crystal, symmetry, system, method, result
Ba2CdAs2, Ibam, +4.5% shear strain between [001] and [010], HSE, mean NN distance 2.986 angstrom; shortest Cd–X distance (X in the first shell) 2.741 angstrom; longest Cd bond length in the first coordination shell 2.786 angstrom
Pb3Zn2Te5, R-3m, on the lattice of Pb3Cd2Te5, r²SCAN, mean NN distance 3.145 angstrom; average distance from the Zn site to its 6 nearest neighbors 3.028 angstrom
ScInAl2N4, P3m1, "-3% uniaxial strain along [0001], other dimensions held", GGA-PBEsol, mean NN distance 1.929 angstrom; shortest In–X distance (X in the first shell) 2.064 angstrom; longest In bond length in the first coordination shell 2.171 angstrom
HfZr2Ni4Ge4, "Immm, orthorhombic", "under uniaxial strain of +1% in the [100] direction, other dimensions fixed", r²SCAN, mean NN distance 2.497 angstrom; shortest Hf–X distance (X in the first shell) 2.750 angstrom; longest Hf bond length in the first coordination shell 2.763 angstrom
ordered PbSe0.5Te0.5, -, "ultrathin sheet, lattice parameters set to Sn2SeTe values", GGA-PBEsol, mean NN distance 2.912 angstrom; thickness d from the bottommost to the topmost atom 3.186 angstrom; average distance from the Pb site to its first coordination shell 3.010 angstrom
FeSi-type CrGe, -, "biaxially strained by -3% in the (001) plane, cell otherwise fixed", GGA-PBEsol, mean NN distance 2.337 angstrom; shortest Ge–X distance (X in the first shell) 2.337 angstrom; longest Ge bond length in the first coordination shell 2.893 angstrom
Fe5CoAl2, "Pbam, orthorhombic", lattice parameters set to Fe5CoGa2 values, r²SCAN, mean NN distance 2.536 angstrom; average distance from the Al site to its 12 nearest neighbors 2.576 angstrom
CaZrSe3, "Pnma, orthorhombic", lattice parameters set to SrZrSe3 values, r²SCAN, mean NN distance 2.723 angstrom; average distance from the Ca site to its 8 nearest neighbors 3.233 angstrom
Zr5CrN6, "C2/m, monoclinic", lattice parameters set to Ti5CrN6 values, GGA-PBEsol, mean NN distance 2.045 angstrom; average distance from the Zr site to its 6 nearest neighbors 2.108 angstrom
NbPt, "P2/m, monoclinic", "+2.25% shear, axes [001] and [010]", r²SCAN, mean NN distance 2.785 angstrom; shortest Nb–X distance (X in the first shell) 2.781 angstrom; longest Nb bond length in the first coordination shell 2.996 angstrom
Mn3CoNi4, "I4/mmm, tetragonal", lattice parameters set to Mn3PtNi4 values, GGA-PBEsol, mean NN distance 2.499 angstrom; average distance from the Co site to its 12 nearest neighbors 2.531 angstrom
LaAgZn2, "Fm-3m, cubic", lattice parameters set to ZrAgZn2 values, r²SCAN, mean NN distance 2.784 angstrom; average distance from the La site to its 8 nearest neighbors 2.784 angstrom
Cd3In, "Pm-3m, cubic", "biaxially strained by +2.4% in the (001) plane, cell otherwise fixed", r²SCAN, mean NN distance 3.215 angstrom; shortest Cd–X distance (X in the first shell) 3.215 angstrom; longest Cd bond length in the first coordination shell 3.253 angstrom
FeGa2, "Fddd, orthorhombic", lattice parameters set to FeAl2 values, GGA-PBEsol, mean NN distance 2.490 angstrom; average distance from the Ga site to its 10 nearest neighbors 2.571 angstrom
Mn3B, Pnma, on the lattice of Mn3C, r²SCAN, mean NN distance 2.008 angstrom; average distance from the B site to its 6 nearest neighbors 2.016 angstrom
K3AlF6, "I4/m, tetragonal", lattice parameters set to Rb3AlF6 values, HSE, mean NN distance 2.128 angstrom; average distance from the K site to its first coordination shell 2.928 angstrom
MoReS4, -, "ultrathin sheet, strained +1.5% along both in-plane axes", r²SCAN, mean NN distance 2.385 angstrom; thickness d from the bottommost to the topmost atom 3.105 angstrom; shortest S–X distance (X in the first shell) 2.372 angstrom; longest S bond length in the first coordination shell 2.459 angstrom
Mg2AlTaO6, "R3, rhombohedral", lattice parameters set to Mg2ScTaO6 values, r²SCAN, mean NN distance 1.965 angstrom; average distance from the Al site to its 6 nearest neighbors 2.008 angstrom
Na2InAlS4, "I-4, tetragonal", lattice parameters set to Na2InAlSe4 values, GGA-PBEsol, mean NN distance 2.502 angstrom; average distance from the S site to its 4 nearest neighbors 2.702 angstrom
Pt4Te, "P-42_1c, tetragonal", -, r²SCAN, mean NN distance 2.675 angstrom; a 5.739 angstrom; lattice constant c 5.290 angstrom; average distance from the Te site to its 8 nearest neighbors 2.678 angstrom
Ge2Bi2S5, -, ultrathin sheet, HSE, mean NN distance 2.714 angstrom; thickness d from the bottommost to the topmost atom 12.84 angstrom; a 3.930 angstrom; average distance from the S site to its first coordination shell 2.783 angstrom
InAlPAs, "P3m1, trigonal", lattice parameters set to InAlPSb values, r²SCAN, mean NN distance 2.580 angstrom; average distance from the As site to its 4 nearest neighbors 2.634 angstrom
Ag2CuIn2, "C2/m, monoclinic", "biaxially strained by +3% in the (010) plane, cell otherwise fixed", r²SCAN, mean NN distance 2.738 angstrom; shortest Cu–X distance (X in the first shell) 2.723 angstrom; longest Cu bond length in the first coordination shell 2.760 angstrom
Co3Cu2Pd2Ni, "P-4m2, tetragonal", lattice parameters set to Co3Pt2Pd2Ni values, r²SCAN, mean NN distance 2.625 angstrom; average distance from the Cu site to its 12 nearest neighbors 2.657 angstrom
VSnTeS2Se, "Cm, monoclinic", lattice parameters set to NbSnTeS2Se values, r2SCAN+rVV10, mean NN distance 2.493 angstrom; average distance from the V site to its 6 nearest neighbors 2.568 angstrom
ZnGa2GeO6, "R3, rhombohedral", lattice parameters set to ZnIn2GeO6 values, GGA-PBEsol, mean NN distance 1.981 angstrom; average distance from the Ga site to its 6 nearest neighbors 2.094 angstrom
FePtNi3, "Cmcm, orthorhombic", lattice parameters set to FeCoNi3 values, GGA-PBEsol, mean NN distance 2.403 angstrom; average distance from the Pt site to its 12 nearest neighbors 2.512 angstrom
IrCu11, "P-62m, hexagonal", "biaxially strained by +3% in the (11-20) plane, cell otherwise fixed", r²SCAN, mean NN distance 2.564 angstrom; shortest Ir–X distance (X in the first shell) 2.577 angstrom; longest Ir bond length in the first coordination shell 2.647 angstrom
TiSiC2, "P6_3mc, hexagonal", "under uniaxial strain of +1.5% in the [11-20] direction, other dimensions fixed", r²SCAN, mean NN distance 1.935 angstrom; shortest Ti–X distance (X in the first shell) 2.003 angstrom; longest Ti bond length in the first coordination shell 2.083 angstrom
NbPt3, Pm-3m, on the lattice of NbIr3, r²SCAN, mean NN distance 2.757 angstrom; average distance from the Pt site to its 12 nearest neighbors 2.757 angstrom
Ba3Ge2Si2, "Immm, orthorhombic", "biaxially strained by +2.25% in the (001) plane, cell otherwise fixed", r²SCAN, mean NN distance 2.914 angstrom; shortest Ge–X distance (X in the first shell) 2.530 angstrom; longest Ge bond length in the first coordination shell 2.530 angstrom
C6H8Br2N2Ni, "P2/c, monoclinic", lattice parameters set to C6H8Cl2N2Ni values, r2SCAN+rVV10, mean NN distance 1.268 angstrom; average distance from the Br site to its 3 nearest neighbors 2.340 angstrom